First-principles data

Compound & Symmetry & Case & Method & Remark & Result \\
\hline
Zr5B4 & Pmmm & - & r²SCAN & - & calculated density 6.32 g/cm³; energy relative to competing phases 45 meV per atom; cohesive energy E$_{c}$ 6.58 eV/atom; N(E$_{F}$) 0.59 per eV per atom \\
Nb$_{2}$AlScTe$_{6}$ & Pmn2$_{1}$, no. 31 & - & r²SCAN+rVV10 & - & total magnetic moment per atom 0.0 μ_B/atom \\
RuFe$_{15}$Nb$_{8}$ & R$\bar{3}$m, no. 166 & - & r²SCAN & - & modulus of rigidity 88 GPa; elastic modulus 226 GPa \\
ZnMn$_{3}$Nb$_{3}$Si$_{2}$ & Pnma, no. 62 & (010)-oriented surface & r²SCAN & - & γ$_{surf}$ 2.3 J/m2 \\
Fr2HgO2 & P42/mnm & - & HSE06 & - & calculated band gap 2.9 eV \\
InRuAs$_{2}$ & Pmn2$_{1}$, no. 31 & - & r²SCAN+rVV10 & - & E$_{f}$ -0.2 eV/atom \\
ScFe$_{3}$O$_{6}$ & C2/c, no. 15 & - & r²SCAN+U & - & maximum on-site magnetic moment 3.93 Bohr magnetons; saturation magnetic polarisation J$_{s}$ 0.00 T; energy of the lowest non-ferromagnetic order relative to the ferromagnetic state -220 meV per magnetic atom \\
AcAs & P63/mmc & - & r²SCAN+rVV10 & - & modulus of rigidity 35 GPa; elastic modulus 89 GPa \\
Co$_{5}$Ti$_{3}$B$_{2}$ & P4/mbm, no. 127 & - & r²SCAN & - & maximum on-site magnetic moment 0.97 Bohr magnetons; saturation magnetic polarisation J$_{s}$ 0.00 T; abs(P(E$_{F}$)) 0.00 %; energy of the lowest non-ferromagnetic order relative to the ferromagnetic state -7.7 meV per magnetic atom \\
Pd$_{2}$Mg$_{2}$H & Cmce, no. 64 & (221)-oriented surface & PBEsol & - & workfunction 4.2 eV \\
Tc$_{2}$CuLaO$_{6}$ & P4$_{2}$/nmc, no. 137 & - & r²SCAN+U & - & calculated density 7.06 g/cm³; energy relative to competing phases 69 meV per atom \\
FePdSb4 & P21212 & - & r²SCAN & - & calculated density 8.10 g/cm³; energy relative to competing phases 40 meV per atom; cohesive energy E$_{c}$ 3.30 eV/atom; N(E$_{F}$) 0.25 per eV per atom \\
Ni$_{9}$FeY$_{2}$ & Immm, no. 71 & - & r²SCAN & - & modulus of rigidity 74 GPa; elastic modulus 192 GPa \\
Li$_{2}$C$_{2}$O$_{4}$·8H$_{2}$O & P$\bar{1}$, no. 2 & - & r²SCAN+rVV10 & - & compression modulus 30 GPa \\
Ga$_{2}$InHf & P$\bar{4}$m2, no. 115 & - & r²SCAN & - & E$_{f}$ -0.3 eV/atom \\
Mg4InPSe4 & I4/mmm & - & r²SCAN+rVV10 & - & E$_{f}$ -1.0 eV/atom \\
RuTiSrKO$_{6}$ & Pmmm, no. 47 & - & r²SCAN & - & modulus of rigidity 116 GPa; elastic modulus 287 GPa \\
TlFeO(CO3) & Pnma & - & HSE06 & - & calculated band gap 2.6 eV \\
FeB-type TiSi & Pnma & (210) surface & r²SCAN & - & workfunction 4.4 eV \\
SnZn$_{2}$Sb$_{2}$ & Cmcm, no. 63 & - & r²SCAN+rVV10 & - & calculated density 5.84 g/cm³; energy relative to competing phases 38 meV per atom; cohesive energy E$_{c}$ 2.51 eV/atom; N(E$_{F}$) 0.05 per eV per atom \\
SeIBr & Pna2$_{1}$, no. 33 & - & r²SCAN+D4 & the crystal is unstable & decomposition energy for loss of solid I -0.16 eV per I atom \\
SnZn$_{3}$Ti$_{2}$ & I4/mmm, no. 139 & - & r²SCAN & - & volume 16 Å3/atom \\
Ga$_{4}$Sr$_{3}$O$_{6}$S$_{3}$ & P312, no. 149 & - & r²SCANh & - & calculated direct band gap 3.89 eV; calculated band gap with SOC 3.71 eV; calculated density 4.10 g/cm³; energy relative to competing phases 49 meV per atom \\
Ga$_{2}$Ni$_{2}$O$_{5}$ & P222$_{1}$, no. 17 & - & r²SCAN+U & - & calculated density 6.26 g/cm³; energy relative to competing phases 21 meV per atom \\